Simulation summary

With DFT (r2SCAN), we obtain for Ti3CrCu2S8 [R-3m, #166] a formation energy from the elements of -1.3 eV atom⁻¹.
Calculations on Nb6TaSb [Pm-3, #200] with DFT (r2SCAN) yield an ε2 at 3 eV excluding the intraband (Drude) term of 19 and an ε2 at 5 eV excluding the intraband (Drude) term of 12.
With DFT (r2SCAN), we obtain for SnScBa [P4/nmm, #129] a net magnetic moment μ of 0.0 Bohr magnetons per atom.
With DFT (r2SCAN), we obtain for YZrPt2 [Amm2] a B0 of 140 GPa.